DFT results

When a PbTa gate on a-Al2O3 is calculated with DFT-r2SCAN (remark: a learned potential made the glass), the vacuum work function of the separated metal slab is 4.160 eV and the unrelaxed work of adhesion is 0.232 J/m².

When the KTa0.75Sb0.25O3/LaAl0.5Sc0.5O3 heterojunction, pseudomorphic on KTa0.75Sb0.25O3(001) is calculated with a dielectric-dependent hybrid + SOC, the VBM of KTa0.75Sb0.25O3 relative to LaAl0.5Sc0.5O3 is -0.342 eV, the computed band gap of KTa0.75Sb0.25O3 is 4.124 eV and the computed band gap of LaAl0.5Sc0.5O3 is 6.241 eV.

When Fm-3m MgO(100) on F-43m GaAs(110) is calculated with r2SCAN+rVV10 with HSE06 band edges, the VBM of MgO relative to GaAs is -1.17 eV and the CBM of MgO relative to GaAs is 4.22 eV. Experimentally, the interface of GaAs with MgO has a valence band offset of 4.2 eV (GaAs's edge is the higher, n-type GaAs). Experimentally, the interface of MgO with GaAs has a conduction band offset of 2.2 eV (in size, (001) face, MgO on GaAs(001), photoemission).

When Na(110) on YF3(111) (β-YF3 structure) is calculated with r2SCAN+rVV10 (remark: this method failed a lab check: a work of adhesion's change between two substrates), the work of separation (WoS) is 0.43 J/m², the effective work of adhesion min(W_sep, 2γ_metal) is 0.43 J/m² and the equilibrium wetting angle θ_eq is 50 degrees.

We ran r2SCAN+rVV10 with HSE06 band edges on 1L-phosphorene on a Sn(101) electrode (remark: this method failed a lab check: a barrier's change between two contacts, against spectra) and found that its electron Schottky barrier is 0.431 eV and its hole Schottky barrier is 1.086 eV.

We ran r2SCAN with hybrid band edges on amorphous Al0.6Ga0.4O1.29N0.14 on 4H-SiC (remark: a learned potential made the glass) and found that its hole injection barrier is 2.513 eV.

We ran r2SCAN+rVV10 with HSE06 band edges on monoclinic NdS2(100) covered by orthorhombic In4Se3(010) (remark: 4f levels left out) and found that its VBM of In4Se3 relative to NdS2 is 0.83 eV and its CBM of In4Se3 relative to NdS2 is 0.44 eV.

We ran r2SCAN+rVV10 on P4/mcc TaTe4(100) on Pm-3m RuAl(100) and found that its work of interfacial separation is 3.28 J/m², its minimum distance across the interface d_min is 2.52 angstrom and its CPD is 0.41 eV.

We ran r2SCAN+rVV10 on Au(111)/B-terminated Ta2B(001) (CuAl2 structure) and found that its work of separation (WoS) is 2.98 J/m², its effective work of adhesion min(W_sep, 2γ_metal) is 2.45 J/m², its equilibrium wetting angle θ_eq is 0 degrees and its interfacial spacing d is 1.75 angstrom.

We ran HSE06 + SOC on the Al0.0625Ga0.9375P/AlP heterojunction, pseudomorphic on AlP(001) and found that its CBM of AlP relative to Al0.0625Ga0.9375P is -0.507 eV, its VBM of Al0.0625Ga0.9375P relative to AlP is 0.593 eV, its computed band gap of Al0.0625Ga0.9375P is 2.164 eV and its computed band gap of AlP is 2.250 eV.

We ran r2SCAN+rVV10 on the cubic Mg2Si(111)/orthorhombic Ag3PS4(010) interface and found that its work of interfacial separation is 0.82 J/m², its minimum distance across the interface d_min is 2.46 angstrom and its interface dipole Δ is -1.46 eV.

When the hexagonal Zr2InN(0001)/hexagonal CdSe(0001)A interface is calculated with r2SCAN+rVV10 (remark: this method failed a lab check: work of separation), the work of interfacial separation is 2.84 J/m².